Task: estimate the PBEsol+DMFT result for Ta2CrMn2Re (C2/m).
Answer: largest long-lived d-shell local moment in the paramagnetic state 1.044 Bohr magnetons, largest instantaneous d-shell magnetic moment 2.246 Bohr magnetons and quasiparticle mass renormalization 1.687

Q: What does DFT-HSE06 give for full-Heusler GaCo$_{2}$Ti (remark: doubtful)?
A: The D(E) averaged from about 0.2 eV below to about 0.2 eV above E$_{F}$ is 0.353 states/eV per atom, the electron spin polarization in an energy window around E$_{F}$ is 8.70 % and the maximum spin magnetic moment on a single atom is 1.154 Bohr magnetons.

Q: What does DFT-HSE06 give for Al$_{3}$Cu (P2$_{1}$/m) (on the lattice of AgAl3)?
A: The theoretical electronic band gap is 0.0 eV.

Q: What does TM give for BiSnO$_{2}$Br (I4mm)?
A: The theoretical E$_{g}$^dir is 1.725 eV.

Q: What does PET-MAD-S 1.6 (machine-learned potential) give for Ca2SnO4 (Pbam) (+1.5% biaxial strain in the (001) plane) (remark: without LO-TO splitting)?
A: The highest phonon wavenumber at q = 0 (without LO–TO splitting) is 593 cm⁻¹.

Q: What does DFT-HSE06 give for WIrNiSi3 (Pmm2)?
A: The theoretical electronic band gap is 0.0 eV.

Task: estimate the MEAM (force field) result for PdFe (I4$_{1}$/amd) (+1% biaxial strain in the (001) plane) (remark: without LO-TO splitting).
Answer: highest phonon wavenumber at q = 0 (without LO–TO splitting) 205 cm⁻¹

Measurements on unstrained BeTe (zinc blende, F-43m) find a smallest direct gap of 4.1 eV (300 K, optical reflection).
Q: What does HISS+SOC give for BeTe (P4$_{2}$/mnm) (-2% uniaxial strain along [110])?
A: The theoretical E$_{g}$^dir is 2.696 eV.

Q: What does HISS give for CGe$_{2}$Si$_{5}$ (I$\bar{4}$2m) (+2.25% shear strain between [110] and [001])?
A: The theoretical E$_{g}$^dir is 1.143 eV, the E(ε) − E(0) is 2.954 meV per atom and the shear stress τ is 2.419 GPa.

Q: What does DFT-PBEsol give for ordered PdTeSe$_{0.5}$S$_{0.5}$ (Pm)?
A: The compression modulus is 76 GPa.

Task: estimate the r²SCAN+D3(BJ) result for SnNbHfS$_{6}$ (R3).
Answer: D(E) averaged from about 0.2 eV below to about 0.2 eV above E$_{F}$ 0.232 states/eV per atom

Task: estimate the r²SCAN-L result for InCuHf$_{2}$ (P4/mmm).
Answer: mean atomic volume 19 Å3/atom

Task: estimate the SCAN result for Sc2PtAg (P4/mmm) (remark: doubtful).
Answer: D(E) averaged from about 0.2 eV below to about 0.2 eV above E$_{F}$ 0.562 states/eV per atom

Q: What does DFT-HSE06 give for RhLiF$_{4}$ (Cmmm) (+2.4% uniaxial strain along [010])?
A: The mean atomic volume is 12 Å3/atom.

Q: What does DFT-PBEsol give for RbHS (P21/m) (-0.75% biaxial strain in the (010) plane)?
A: The mean atomic volume is 25 Å3/atom.

Q: What does DFT-HSE06 give for Ta$_{2}$CSn (R$\bar{3}$m)?
A: The enthalpy of formation is -0.4 eV/atom.

Task: estimate the DFT-PBEsol result for HfNb5Pd2 (Immm).
Answer: mean atomic volume 17 Å3/atom

Q: What does DFT-PBEsol give for Cu3In2ScO6 (C2/m)?
A: The mean atomic volume is 13 Å3/atom.

Task: estimate the r²SCAN+D4 result for Na$_{3}$TeF (Pm$\bar{3}$m) (+3.6% uniaxial strain along [111]).
Answer: theoretical electronic band gap 3.0 eV

Q: What does DFT-r2SCAN give for GeSbAs$_{2}$ (Cm)?
A: The enthalpy of formation is 0.1 eV/atom.

Q: What does rVV10 give for YClBr$_{2}$ (C2/m)?
A: The mean atomic volume is 33 Å3/atom.

Task: estimate the AM05 result for Ag$_{5}$MgSr (I$\bar{4}$m2) (+1.5% uniaxial strain along [001]).
Answer: D(E) averaged from about 0.2 eV below to about 0.2 eV above E$_{F}$ 0.397 states/eV per atom

Q: What does MACE-MPA-0+D3(BJ) (machine-learned potential) give for SnIn$_{2}$MgAs$_{4}$ (I$\bar{4}$2m) (at 0.5 GPa)?
A: The mean atomic volume is 28 Å3/atom.

Task: estimate the r²SCAN+rVV10 result for Zr$_{3}$Te$_{3}$SSe$_{2}$ (Cm).
Answer: enthalpy of formation -1.4 eV/atom